Computed values

GeSi$_{3}$ (#122), -1.5% uniaxial strain along [100] by HSE06 → lattice constant c 11.03 Å, density 3.164 g/cm³, mean distance to the nearest neighbour 2.363 Å, shortest distance from Ge to its first shell of neighbours 2.397 Å, longest distance from Ge to its first shell of neighbours 2.397 Å, mean transverse strain 0.413 %
Ti$_{2}$Se (#194), -3.6% biaxial strain in the (0001) plane by SevenNet-l3i5 (machine-learned potential) → energy relative to the unstrained cell 23.83 meV/atom, mean in-plane stress, positive in tension -6.140 GPa
V3NbN4 (I4/mmm) by PET-OMAD-S (machine-learned potential) → volume 9.0 Å³/atom
RbInSbH (P3m1) by SevenNet-0+D3(BJ) (machine-learned potential) → volume 30.0 Å³/atom